DFT results

| Crystal | Symmetry | Case | Method | P LVM energy (lowest of 3 modes, fixed host) [meV] | Second-lowest of the three local vibrational mode energies of P (host atoms fixed) [meV] | Highest vibrational mode energy ħω of P (host atoms fixed) [meV] |
|---|---|---|---|---|---|---|
| IrO<sub>2</sub> | P4<sub>2</sub>/mnm, No. 136 | phosphorus trapped by the oxygen vacancy, phosphorus with 3 Ir and 1 O in its coordination shell | r2SCAN meta-GGA | 35 | 68 | 84 |
| MoSi<sub>2</sub> | I4/mmm, No. 139 | phosphorus in an interstitial position (P<sub>i</sub>), a further low-energy defect structure, host Si shifted out of lattice positions, 4 Si and 3 Mo around the P atom, which lies 0.73 Å from the closest ideal Si site | r2SCAN meta-GGA | 41 | 48 | 62 |
| ZrN | Fm-3m, No. 225 | phosphorus trapped by the nitrogen vacancy, P coordinated by 6 Zr | r2SCAN meta-GGA | 58 | 58 | 58 |